Calculated properties

α-NiS (space group P63/mmc) (-2.4% uniaxial strain along [1-100], other dimensions held) was studied in MACE-MPA-0 (machine-learned potential), where its E_strained − E_unstrained equals 4.330 meV/atom and its uniaxial stress σ (positive in tension) equals -4.419 GPa. Within Stillinger-Weber (force field), ZnTe (space group F-43m) (-3.6% biaxial strain in the (001) plane) is found to have an E_strained − E_unstrained of 17.57 meV/atom and a direction-averaged in-plane stress σip (positive for tension) of -3.053 GPa.